First-principles data

r²SCAN run on (010) MgCdZn2O4 surface [Amm2], 11.8-Å-thick slab finished: work function = 5.42 eV
r²SCAN run on (10-10) Ta5NbN6 surface [P-62m], 4.5-Å-thick slab finished: work function = 4.70 eV